Computed values

HSE06 predicts that SbB3O6 (C2) has a calculated minimum vertical gap between the valence and conduction bands of 5.83 eV.